{"formula": "CoPdGe2", "sg": "#26", "case": "(102) face", "xc": "RPA, on RPBE's structures", "E_ads(H) from the RPA [eV]": -0.35}
{"formula": "CuNiTe", "sg": "P4/nmm", "case": "(001) surface, sites: 1", "xc": "RPA, on RPBE's structures", "E_ads(H) from the RPA [eV]": 0.58}
{"formula": "L10 PtZn", "case": "(101) face, sites: 1", "xc": "RPA, on RPBE's structures", "E_ads(H) from the RPA [eV]": -0.42}
{"formula": "Pt3Ga2GeSi3", "sg": "#59", "case": "(010) face", "xc": "RPA, on RPBE's structures", "E_ads(H) from the RPA [eV]": -0.41, "CO adsorption energy (RPA) [eV]": -0.55, "adsorption energy difference (H minus CO) in the random phase approximation [eV]": 0.14}
{"formula": "NiRhAl2", "sg": "P4/mmm", "case": "(102) surface, sites: 1", "xc": "RPA, on RPBE's structures", "E_ads(H) from the RPA [eV]": -0.42}
{"formula": "PdPtSi2", "sg": "#26", "case": "(110) face", "xc": "RPA, on RPBE's structures", "E_ads(H) from the RPA [eV]": -0.67, "CO adsorption energy (RPA) [eV]": -0.15, "adsorption energy difference (H minus CO) in the random phase approximation [eV]": -0.51}
{"formula": "ThPd3", "sg": "#166", "case": "(0001) face", "xc": "RPA, on RPBE's structures", "E_ads(H) from the RPA [eV]": -0.56, "CO adsorption energy (RPA) [eV]": -0.53, "adsorption energy difference (H minus CO) in the random phase approximation [eV]": -0.03}
{"formula": "Pt2BiSb", "sg": "#187", "case": "(11-20) face, sites: 1", "xc": "RPA, on RPBE's structures", "E_ads(H) from the RPA [eV]": -0.21}